Simulation summary

[vdW-DF2] Ta(NtBu)(NEt2)3 adsorbed on bare Ir(111), intact molecule, surface coverage 0.63 nm^-2: shortest Ta(adsorbate)-Ir(surface) bond length = 2.65 Å